DFT results

The anti-phase boundary on the (111) plane in cubic TiPt₃ (Pm3̄m, #221) (1/2[11̄0] translation across the fault plane) was studied in RPBE on r2SCAN geometries (remark: the same calculation in r2SCAN missed its lab check), where its fault energy per unit area equals 229 mJ/m².
The I2 stacking fault on (0001) in InN (P63mc) (under 3% tensile strain along the plane's normal, counting the work against that constant stress) was studied in PBEsol on r2SCAN geometries (remark: not checked against measurements), where its fault energy per unit area equals 48.3 mJ/m².
The coherent (111) twin boundary in cubic zinc monosulfide (ZnS) (F4̄3m, #216) (rotation-type twin, free-carrier density 2×10²⁰ e⁻/cm³) was studied in DFT (r2SCAN) (remark: not checked against measurements), where its fault energy per unit area equals 6.8 mJ/m².
Within RPBE on r2SCAN geometries, the coherent (101̄2) twin boundary in hexagonal elemental cadmium (Cd) (P6₃/mmc, #194) (with an in-plane translation away from the ideal structure) (remark: not checked against measurements) is found to have a fault energy per unit area of 15.9 mJ/m².
The I2-type BSF on (0001) in hexagonal elemental magnesium (Mg) (P6₃/mmc, #194) was studied in PBEsol on r2SCAN geometries (remark: not checked against measurements), where its fault energy per unit area equals 36.0 mJ/m².
The single Shockley stacking fault (1SSF) (4,2) on the (0001) plane of hexagonal carborundum (SiC) (P6₃mc, #186) (6H polytype, Zhdanov symbol read towards the Si-terminated face, out-of-plane strain of −3% (compressive), enthalpy at that constant stress) was studied in PBEsol on r2SCAN geometries (remark: not checked against measurements), where its fault energy per unit area equals 3.2 mJ/m².
The anti-phase boundary on the (110) plane in cubic indium monophosphide (InP) (F4̄3m, #216) (after in-plane rigid-body translation from the ideal structure, free electron concentration 2×10²⁰ cm⁻³) was studied in HSE06 on r2SCAN geometries (remark: not checked against measurements; the cell has little or no gap), where its fault energy per unit area equals 463 mJ/m².
The superlattice extrinsic SF lying in the (111) plane of cubic PdCu₃ (Pm3̄m, #221) (1/3[1̄1̄2] shear on each of two adjacent planes) was studied in RPBE on r2SCAN geometries (remark: the same calculation in r2SCAN missed its lab check), where its fault energy per unit area equals 17.5 mJ/m².